Simulation summary

InGaZnO4 with an amorphous structure, H atom (of a hydroxyl; nearest O at 0.971 and 2.33 Å; its O has Ga at 2.01 Å (which has 5 O), Zn at 2.01 Å (4 O), Zn at 2.10 Å (5 O)) at interstitial H (charge +1; as a hydroxyl; nearest metals Ga at 2.4 Å, Zn at 2.4 Å, Zn at 2.5 Å, Zn at 2.8 Å and Ga at 2.9 Å) by LAK on r²SCAN geometries (remark: such values missed their lab check, which had only other elements; a learned potential made the glass) -> ²H C_Q 0.281 MHz, electric field gradient asymmetry parameter 0.06
Sb_4 cluster on bare TaN(100) with a distorted cubic structure of the substrate, most stable structure located, not reacted with the substrate by r²SCAN+rVV10 (remark: this method missed its lab check; the slab's magnetism may be an artefact; a soft, vacancy-free slab, unlike the real crystal) -> E_b/n relative to isolated adatoms (positive = attractive) 0.50 eV, reaction energy for cluster(N) → cluster(N−1) + isolated adatom, all adsorbed 0.71 eV, E_b/n relative to isolated gas-phase atoms (positive = bound) 3.45 eV, dissociation energy into adsorbed 2-atom and 2-atom clusters 0.29 eV